DFT results

half-Heusler TaRhSn, +3% biaxial strain in the (001) plane; WC; computed minimum direct band gap 1.073 eV